Simulation summary

We ran transition-state theory on RPBE with r2SCAN+rVV10's prefactor on a single Sn adatom at an A step (with a square microfacet) of Cu(111) (remark: the same calculation in r2SCAN+rVV10 missed its lab check on barriers; the prefactor is assumed, and may be tenfold off) and found that its Γex per path for step descent at 25 °C is 1.1e+09 s⁻¹, its Γex per path for step descent at 100 °C is 4.4e+09 s⁻¹, its Γex per path for step descent at 250 °C is 2.2e+10 s⁻¹ and its Γex per path for step descent at 400 °C is 5.4e+10 s⁻¹.
When a single Pd adatom at a close-packed step of Ni(100) is calculated with transition-state theory on r2SCAN+rVV10 with RPBE's prefactor (remark: this method missed its lab check on barriers; the prefactor is assumed, and may be tenfold off), the Γex per path for step descent at 25 °C is 9.1e-05 s⁻¹, the Γex per path for step descent at 100 °C is 0.19 s⁻¹, the Γex per path for step descent at 250 °C is 1100 s⁻¹ and the Γex per path for step descent at 400 °C is 140000 s⁻¹.